Simulation summary

| Formula | Space group | Theory | Result |
|---|---|---|---|
| rhombohedral ordered Cd0.75Zn0.25Se0.5Te0.5 | R3m, rhombohedral | Stillinger-Weber (force field) | volume 29.3 Å³ per atom |
| La3Au3Bi2SbH3 | R3 | r2SCAN0 | theoretical band gap 1.31 eV |
| rhombohedral Ca4As2HBr | R-3m, rhombohedral | DFT-PBEsol | lowest optical phonon at the zone centre (negative if imaginary) 57.06 cm⁻¹; mean electronic relative permittivity 6.874; long-wavelength refractive index (mean over directions) 2.622 |
| orthorhombic ordered Hf0.25Zr0.25Ti0.5N | Pmm2, orthorhombic | DFT-r2SCAN | phonon-limited resistivity at 300 K 23.3 μΩ cm |
| tetragonal Sr2HfS4 | I4/mmm, tetragonal | PBE0 | theoretical band gap 1.98 eV |
| trigonal CdHg2Zn3Se6 | P3m1, trigonal | DFT-PBEsol | formation energy -0.47 eV per atom |
| orthorhombic Fr2Se3 | Cmc2_1, orthorhombic | DFT-PBEsol | volume 37.6 Å³ per atom |
| Cu3ZnAl2 | P4/mmm | DFT-r2SCAN | density of states within about 0.2 eV of the Fermi level 0.190 states/eV per atom; Drude plasma energy (mean over directions) 7.077 eV; Drude plasma energy (in the basal plane) 7.344 eV; Drude plasma energy (along c) 6.511 eV; resistivity times mean free path, ρλ (mean over directions) 11.50 10⁻¹⁶ Ω m²; resistivity times mean free path, ρλ (in the basal plane) 10.63 10⁻¹⁶ Ω m² |